With B3LYP, we obtain for rhombohedral Al7 Cu8 O16 Ti1 (No. 166) (remark: the magnetic order is undecided) a maximum atomic magnetic moment μ$_{max}$ of 0.69 μ_B, a magnetisation μ$_{0M}$ of 0.00 T and a lowest energy among non-FM spin configurations, referenced to FM of -3 meV per magnetic atom. With r²SCAN, we obtain for the (11-21) surface of BaY6Si3B6O24F2 (P3m1) (remark: may be polar) a specific surface energy of 1.49 J/m². Calculations on rhombohedral Ni3 Rh2 (No. 166) with r²SCAN yield a mean E$_{vac}$ for a set of vacancies of 1.71 eV. With r²SCAN, we obtain for hexagonal Ge1 Hf3 Os3 Sb2 (No. 189) a cell volume per atom of 17.8 Å3/atom.